Computed values

HgPb2I4 (C2/m) / r²SCAN / mean distance between the I site and its first-shell neighbors 3.364 angstrom
CaZn2PI3 (Pm) / r²SCAN / mean distance between the I site and its first-shell neighbors 2.986 angstrom
C2I4S2 (P21/c) / rVV10 / mean distance between the I site and its first-shell neighbors 2.259 angstrom